Calculations on the surface reaction NH₃(ads) + O(ads) → NH₂(ads) + OH(ads) on Rh(111) bearing 9.9 preadsorbed O per nm² (1.01 nm² cell) with RPBE//rev-vdW-DF2 (remark: not checked against measurements; the layer rearranges into a higher form than its reference, and a lower one may exist; the search may have missed a lower arrangement of the layer) yield an energy of reaction with all species adsorbed separately of 0.91 eV.